First-principles data

formula; space group; method; site magnetic moment (max.) [μB]; volume magnetization μ_0M [T]; modulus of the electron spin polarization P(E_F) [%]; FM stabilisation energy against the most favourable competing order [meV per magnetic atom]
orthorhombic WMn2B2; #65; r2SCAN meta-GGA; 2.55; 0.77; 12; 7